| crystal | case | theory | remark | result |
|---|---|---|---|---|
| non-crystalline In–Ga–Zn oxide with [In]:[Ga]:[Zn] = 1:3:6 | Ga atom (bonded to 4 O at 1.85 to 1.90 Å), defect-free, melt-quenched sample 8 | r2SCAN with semicore states | such values missed their lab check; a learned potential made the glass | quadrupole interaction constant C_Q of the ⁷¹Ga nucleus -19.1 MHz |
| *CHCHCHCHCC + *O → *CCHCHCHCC + *OH on Rh(100) | - | harmonic transition-state theory on rev-vdW-DF2 | this method missed its lab check on barriers | log₁₀(k1/s⁻¹), forward step, per site with θ = 1 for each adsorbed reactant, T = 200 °C 4.1; log₁₀(k1/s⁻¹), forward step, per site with θ = 1 for each adsorbed reactant, T = 300 °C 5.5; log₁₀(k1/s⁻¹), forward step, per site with θ = 1 for each adsorbed reactant, T = 400 °C 6.6; log10 of the reverse rate coefficient in s⁻¹ per surface site at 300 °C, for unit coverages of the reacting species 3.7 |
| reaction Ir(C2H4)2(acac)* → Ir(C2H4)(acac)* + C2H4* on Ir(111) precovered with 6.2 CH3 per nm² | 1.61 nm² cell, acac: acetylacetonate | harmonic transition-state theory on r2SCAN+rVV10//rev-vdW-DF2 | the same calculation in rev-vdW-DF2 missed its lab check on clean surfaces' barriers; a lower path may have been missed; no saddle was found on the path; may be too fast, as any rise to the separated fragments isn't counted | log₁₀ of the forward rate constant kf (s⁻¹) at 200 °C 2.4; log₁₀ of the forward rate constant kf (s⁻¹) at 300 °C 4.3; log₁₀ of the forward rate constant kf (s⁻¹) at 400 °C 5.6; log10(reaction probability per collision from the gas) at 300 °C, site blocking by the layer ignored -6.9 |
| 1st TS of In-N scission in InN wet etching (etchant HF, water solvent, cluster model In(OH)F(H2O)-NHIn(OH)2(H2O)) | 3 further explicit waters, etchant at 1 mol/L, a path on which the metal first binds the new group; at this point: In-F forms | ωB97M-V/SMD//B3LYP-D4 | - | WBI of the In–N bond to the leaving group 0.47; IAO net charge q(In) of the central atom 1.55 e; leaving-nitrogen IAO charge -0.99 e; WBI(In–F, forming) 0.16 |
| CuAu-I ordered In0.5Ga0.5As | As_Ga defect, total magnetic moment 1 μB for q = +1 and 0 μB for q = 0 | DFT (r2SCAN) | one charge would lose its carrier to a band; such barriers missed their lab check, and real ones can be far lower | classical barrier for electron capture at charge state +1 (configuration-coordinate diagram) 0.04 eV; Marcus barrier height for electron trapping at the defect with charge +1 0.04 eV; classical hole trapping barrier from configuration-coordinate potential energy curves, defect charge 0 before capture 0.11 eV; hole capture barrier from Marcus theory (initial charge state 0) 0.10 eV |
| baddeleyite-type hafnium oxide | Cd_Hf defect, charge -1, spin 1/2, about C1 symmetry, nucleus: O with 2 Hf at 1.98 to 2.04 Å and 1 Cd at 2.15 Å, 2.76 Å from the atom with the most spin | r2SCAN on HSE06 geometries | this charge is never the stable one | oxygen-17 quadrupole coupling constant (QCC) -1.62 MHz; spin density integrated over the atom's Voronoi cell 0.049 electrons |
| Ru in place of one Si atom 2.8 Å below the Si/Ti-terminated C54-TiSi2(131) surface | axes a < b < c, Ru relaxes off the site | r2SCAN+rVV10 on rescaled rev-vdW-DF2 geometries | the same calculation in rev-vdW-DF2 missed its lab check on pure metals | E_sub (Ru replacing Si, solid Ru and Si as references) 0.78 eV; segregation energy relative to the equivalent site 4.6 Å below the surface (negative if this site is favored) -0.65 eV |
| As3≡Ga• dangling bond near the HfO2/GaAs(110) interface | 1.0 Å into the GaAs from interface 2, the lower (110) face of GaAs against HfO2, total charge 0, reaction: Ga• + HCl → Ga-Cl + H | RPBE | one path at one site in one model; not checked against measurements | reaction energy for infinitely separated reactants and products 1.72 eV |
| Al(CH3)2Cl adsorbed on θ-CuAl2(101) (Al/Cu-terminated) | - | detailed balance with unit sticking on RPBE//rev-vdW-DF2 | the same calculation in rev-vdW-DF2 missed its lab check on binding energies | common logarithm of the desorption rate coefficient k_des in s⁻¹ at 200 °C 12.6; common logarithm of the desorption rate coefficient k_des in s⁻¹ at 300 °C 13.3; common logarithm of the desorption rate coefficient k_des in s⁻¹ at 400 °C 13.7 |
| amorphous In-Ga-Zn oxide (In:Ga:Zn = 2:1:3) | O atom (of a hydroxyl; neighbours In at 2.16 Å (which has 6 O), In at 2.20 Å (6 O), In at 2.36 Å (6 O); H at 0.975 Å; 0.98 Å from the defect) at interstitial H (charge +1; as a hydroxyl; nearest metals In at 2.5 Å, Zn at 2.6 Å, In at 2.6 Å, Zn at 2.7 Å and Zn at 2.8 Å) | LAK ΔSCF on r2SCAN geometries | a learned potential made the glass; without the cell's charged background, about 0.2 eV higher per unit of positive charge | O 1s XPS binding energy shift vs. the mean over O atoms in the defect-free film 1.78 eV |
| aqueous cleavage of the Ti-N bond of Ti(OH)3-NHTi(OH)3 (a cluster model of the oxidised surface of a nitride of Ti) by oxalic acid | plus 3 explicit H2O, etchant conc. 1 M, route beginning with attachment of the incoming group to the metal | ωB97M-V/SMD//B3LYP-D4 | this method missed its lab check; the metal has fewer neighbors than in many solids, so may react far more easily than its film; the metal may hold too few waters; ωB97M-V's barriers on metals are below measured ones; forms with a further bridge, which can be much lower, were left out | largest free energy barrier at 25 °C measured from the reactants or any preceding minimum 33.6 kJ/mol; log10 of the per-bond transition state theory rate in s⁻¹ at 25 °C in 1 M etchant 6.9 |
| Zn_S defect in a free-standing 2H-WS2 monolayer | - | rev-vdW-DF2 | not checked against measurements | zero-charge formation energy relative to hcp Zn and alpha-S 3.98 eV |